monoclinic Al$_{2}$NiCo (P2$_{1}$) | MEAM (force field) | bulk modulus: 142 GPa
orthorhombic PtCoSi$_{2}$ (Pmn2$_{1}$) | MACE-MPA-0 (machine-learned potential) | bulk modulus: 192 GPa
rhombohedral Ga₂AlInO₆ (#146) | SevenNet-l3i5 (machine-learned potential) | bulk modulus: 188 GPa
cubic AuAg$_{3}$Mg$_{4}$ (Im$\bar{3}$m) | PET-MAD-S 1.6 (machine-learned potential) | bulk modulus: 73 GPa
monoclinic Al$_{2}$ScGaO$_{6}$ (P2$_{1}$/c) | DFT (PBE) | bulk modulus: 166 GPa
rhombohedral Ti$_{2}$Hf$_{2}$C$_{3}$N (R$\bar{3}$m) | PET-OMat-S (machine-learned potential) | bulk modulus: 244 GPa
tetragonal InAlP$_{2}$ (P$\bar{4}$m2) | SevenNet-0 (machine-learned potential) | bulk modulus: 71 GPa
monoclinic ZrHf$_{5}$N$_{6}$ (C2/m) | PET-OMAD-S (machine-learned potential) | bulk modulus: 261 GPa
monoclinic NiRuGeSi (P2$_{1}$) | r2SCAN+rVV10 | bulk modulus: 203 GPa
monoclinic Ta$_{3}$Se$_{3}$S (Cm) | MACE-MPA-0 (machine-learned potential) | bulk modulus: 108 GPa
cubic HgZn$_{3}$Te$_{4}$ (P$\bar{4}$3m) | MACE-MPA-0 (machine-learned potential) | bulk modulus: 42 GPa
tetragonal Zr$_{2}$Si$_{2}$SeS (P4mm) | DFT (PBEsol) | bulk modulus: 113 GPa
cubic OsCaSrH$_{6}$ (F$\bar{4}$3m) | PW91 | bulk modulus: 55 GPa
Si3Ge5 (P-43m) | r2SCAN meta-GGA | bulk modulus: 83 GPa
orthorhombic Al$_{2}$In$_{2}$P$_{3}$As (Cmm2) | r2SCAN meta-GGA | bulk modulus: 76 GPa
orthorhombic TiPBr (Pmmn) | PBE+D3(BJ) | bulk modulus: 35 GPa
ZnAlInSe4 (I-4) | r2SCAN meta-GGA | bulk modulus: 40 GPa
gamma-AgI | RPBE | bulk modulus: 20 GPa; vs measured: bulk modulus = 24.3 GPa (zincblende)
cubic InAl$_{3}$Ti$_{12}$N$_{4}$ (Im$\bar{3}$m) | MACE-MPA-0 (machine-learned potential) | bulk modulus: 143 GPa
monoclinic Ni$_{3}$PdSi$_{4}$ (P2$_{1}$/m) | PET-OMat-S (machine-learned potential) | bulk modulus: 157 GPa
trigonal SnGe$_{2}$SeTe$_{2}$ (P3m1) | DFT-LDA | bulk modulus: 45 GPa
rhombohedral InAl$_{3}$AsSb$_{3}$ (R3m) | DFT (PBEsol) | bulk modulus: 54 GPa
galena (PbS) | DFT (PBEsol) | bulk modulus: 56 GPa; vs measured: bulk modulus = 52.8 GPa
trigonal Al$_{2}$GaAsSb$_{2}$ (P3m1) | DFT (PBE) | bulk modulus: 52 GPa
In2CS (P3m1) | MACE-MPA-0 (machine-learned potential) | bulk modulus: 41 GPa
MgAl4 (P-1) | DFT (PBEsol) | bulk modulus: 70 GPa
tetragonal Cd$_{2}$SeS (P$\bar{4}$m2) | MACE-MPA-0 (machine-learned potential) | bulk modulus: 44 GPa
zinc-blende AlAs | DFT-LDA | bulk modulus: 74 GPa; vs measured: bulk modulus = 78.1 GPa
monoclinic Ga$_{2}$AlInAs$_{3}$Sb (Cm) | DFT (PBEsol) | bulk modulus: 60 GPa
trigonal CdZnCs$_{2}$Cl$_{3}$Br$_{3}$ (P3m1) | PET-OMAD-S (machine-learned potential) | bulk modulus: 14 GPa
rhombohedral GaAlLa$_{2}$O$_{6}$ (R$\bar{3}$) | DFT (PBE) | bulk modulus: 171 GPa
Hf2CN (P4/mmm) | DFT (PBE) | bulk modulus: 264 GPa